[r2SCAN+rVV10] amorphous TiO2 with 4.1 OH per nm², carrying the product of O-H* + MoOF4 → O-MoOF3* + HF, H2 adsorbed, 1.46 nm² cell (remark: one patch of a glass that a learned potential made; the reference surface relaxed to a lower form): shortest distance from the molecule's H to the surface's Ti = 2.56 angstrom, sum of the Bader net atomic charges over the adsorbed molecule = 0.01 e
[transition-state theory on r2SCAN+rVV10] bare TiN(100), reaction Mo(NtBu)2(NMe2)2 → Mo(NtBu)2(NMe2)* + NMe2* (Mo(NtBu)2(NMe2)2 = bis(tert-butylimido)bis(dimethylamido)molybdenum) at a full inhibitor layer of butanal (bound by butanal → C4H7O* + ½ H2; 5.6 per nm²), 1.78 nm² cell, gas at 10 Pa (remark: not checked against measurements; from a constrained structure, not a true saddle; its electronic state is in doubt; the final products' energy is unknown; the inhibitors move aside, over an unknown barrier; with estimated vibrations): base-10 logarithm of the per-site net rate in s⁻¹ at 150 °C, assuming no competing reactions = -52.8, base-10 logarithm of the per-site net rate in s⁻¹ at 250 °C, assuming no competing reactions = -44.1, base-10 logarithm of the per-site net rate in s⁻¹ at 350 °C, assuming no competing reactions = -38.2
[ωB97M-V//ωB97X-D3(BJ)] gaseous C2H4, name: ethylene: energy of the optimised cation relative to the vertically ionised molecule = -0.23 eV
[transition-state theory on rev-vdW-DF2//r2SCAN+rVV10] clean (110) facet of Mo, reaction Hf(NMe2)4 → C8H23HfN4* + H* (by C-H scission; Hf(NMe2)4 = tetrakis(dimethylamido)hafnium) at a full inhibitor layer of butanal (bound by butanal → C4H7O* + ½ H2; 5.9 per nm²), less one molecule per cell,, 1.54 nm² cell, gas at 10 Pa (remark: not checked against measurements; a product has no bond to the surface, and might desorb; with estimated vibrations): base-10 logarithm of the reverse rate coefficient in s⁻¹ at 250 °C = 1.8